Simulation summary

β-Si3N4(0001) functionalized with NH2 at 6.0/nm² and NH at 6.0/nm², band of the antisymmetric N-H stretch of hydrogen-bonded NH2 bonded to Hf and Si (one mode per cell) at the reacting site after the step N-H* + HfCl4 → N-HfCl3* + HCl, 1.5 nm² cell by r²SCAN+rVV10 (remark: not checked against measurements; the product may have lower forms) => integrated IR absorption intensity per cell, polarised along the surface normal 23 km/mol
amine-functionalized monoclinic HfO2(001) (3.8 bridging NH2 per nm², 3.8 bridging OH per nm²), band of the rock of CH3 bonded to Si (mixed with the antisymmetric Si-C stretch of CH3 bonded to Si; the 2nd highest in wavenumber of 3 such; 2 modes per cell) at the reacting site after the step N-H* + SiMe3(NMe2) → N-SiMe3* + HNMe2, 1.1 nm² cell by rev-vdW-DF2 (remark: not checked against measurements; the product may have lower forms) => integrated IR absorption intensity per cell, polarised along the surface normal 1.1 km/mol
H-saturated Si0.5Ge0.5(100)-(2×1) with one H per dimerized surface atom, band of the rock of CH3 bonded to N (the 2nd highest in wavenumber of 3 such; 3 modes per cell) at the reacting site after the step Si-H* + Hf(NMe2)4 → Si-Hf(NMe2)3* + HNMe2, 1.2 nm² cell by rev-vdW-DF2 (remark: not checked against measurements; one random arrangement of the alloy; the product may have lower forms) => integrated IR absorption intensity per cell, polarised along the surface normal 6.6 km/mol
α-cristobalite SiO2(101) with 4.9 single silanols per nm², band of the O-H stretch of weakly hydrogen-bonded OH bonded to Si (3 modes per cell) at the reacting site after the step O-SiMe3* + Si2Cl6 → O-Si(SiCl3)Cl2* + SiMe3Cl (earlier: SiMe3(NMe2) binds at O-H and loses NMe2 as HNMe2; SiCl3 = trichlorosilyl), 1.6 nm² cell by rev-vdW-DF2 (remark: not checked against measurements; the product may have lower forms) => integrated IR absorption intensity per cell, polarised along the surface normal 110 km/mol
amorphous InGaZnO4 with 6.9 OH per nm², band of the bend of OH bonded to two Ga (one mode per cell) at the reacting site after the step O-GaMe2* + H2O → O-GaMe(OH)* + CH4 (earlier: GaMe3 binds at O-H and loses Me as CH4), 1.2 nm² cell by GGA-PBEsol (remark: not checked against measurements; one small patch, and a learned potential made the glass; the product may have lower forms; rough, from few k-points) => integrated IR absorption intensity per cell, summed over both in-plane polarisations 51 km/mol
clean Ir(111) surface, band of the C-C stretch of CH bonded to two C and Ir (mixed with the skeletal bend at Ir bonded to two C and 9 Ir; the 3rd highest in wavenumber of 3 such; one mode per cell) at the reacting site after the step RuCp2 → Ru(C5H5)* + C5H5*, 1.0 nm² cell by r²SCAN+rVV10 (remark: not checked against measurements; the product may have lower forms) => integrated IR absorption intensity per cell, polarised along the surface normal 0.9 km/mol
clean Mo(110) surface, band of the bend of CH bonded to two C and Mo (mixed with the C-C stretch of CH bonded to two C and Mo; the higher in wavenumber of 2 such; one mode per cell) at the reacting site before the step C5H5* + H* → CpH (earlier: CpH dissociates at a bond to H), 1.1 nm² cell by r²SCAN+rVV10 (remark: not checked against measurements) => integrated IR absorption intensity per cell, polarised along the surface normal 0.0 km/mol
clean Si(111) surface in its 2×2 reconstruction with adatoms, band of the Si-Si stretch of SiH bonded to two Cl and Si (mixed with the symmetric Si-Cl stretch of Cl bonded to Si; motion of the slab's own bonds; one mode per cell) at the reacting site after the step SiH2Cl2(g) → SiHCl2* + H* (at an adatom and the nearest rest atom (bare Si and bare Si)), 1.5 nm² cell by GGA-PBEsol (remark: not checked against measurements; the product may have lower forms; less sure, as it couples to atoms that were held) => integrated IR absorption intensity per cell, polarised along the surface normal 16 km/mol
bare W(110), band of the rock of CH3 bonded to Si and W (mixed with the rock of CH3 bonded to Si; the higher in wavenumber of 2 such; one mode per cell) at the reacting site after the step SiMe3(NMe2) → SiMe3* + NMe2*, 1.1 nm² cell by GGA-PBEsol (remark: not checked against measurements; the product may have lower forms) => integrated IR absorption intensity per cell, polarised along the surface normal 20 km/mol
hydroxylated α-Al2O3(0001) surface with 15.3 bridging OH groups per nm², band of the bend of CH bonded to two C and Ru (mixed with the C-C stretch of CH bonded to two C and Ru; the 2nd highest in wavenumber of 5 such; 2 modes per cell) at the reacting site after the step O-H* + RuCp2 → O-Ru(C5H5)* + CpH, 1.4 nm² cell by r²SCAN+rVV10 (remark: not checked against measurements; the product may have lower forms) => integrated IR absorption intensity per cell, polarised along the surface normal 0.5 km/mol
(2×2)-O/Ru(0001), 0.25 ML in hcp hollow sites, band of the C-C stretch of CH bonded to two C and Pt (mixed with the bend of CH bonded to two C and Pt; C-C stretch of CH2 bonded to C and Ru; the 4th highest in wavenumber of 4 such; one mode per cell) at the reacting site after the step Pt(MeCp)Me3 → C9H15Pt* + H* (Pt(MeCp)Me3 dissociates at a C-H bond of the ring's methyl), 1.0 nm² cell by rev-vdW-DF2 (remark: not checked against measurements; the product may have lower forms) => integrated IR absorption intensity per cell, polarised along the surface normal 0.0 km/mol
bare InP(110), band of the Hf-P stretch of P bonded to Hf and three In (mixed with the symmetric Hf-Cl stretch of Cl bonded to Hf and In; motion of the slab's own bonds; one mode per cell) at the reacting site after the step HfCl4 → HfCl3* + Cl*, 1.5 nm² cell by r²SCAN+rVV10 (remark: not checked against measurements; noisy force constants; the product may have lower forms) => integrated IR absorption intensity per cell, polarised along the surface normal 13 km/mol
AlN(10-10) passivated with one NH2 group on every outermost Al and one H atom on every outermost N, band of the N-H stretch of weakly hydrogen-bonded NH bonded to three Al (2 modes per cell) at the reacting site before the step N-H* + SiMe3(NMe2) → N-SiMe3* + HNMe2, 0.9 nm² cell by r²SCAN+rVV10 (remark: not checked against measurements) => integrated IR absorption intensity per cell, polarised along the surface normal 32 km/mol
fluorinated wurtzite ZnO(0001), with 5.6 bridging F per nm², band of the symmetric Zn-F stretch of F bonded to three Zn (6 modes per cell), 1.1 nm² cell by GGA-PBEsol (remark: not checked against measurements; the slab has an unscreened polarization field; less sure, as it couples to atoms that were held) => integrated IR absorption intensity per cell, polarised along the surface normal 82 km/mol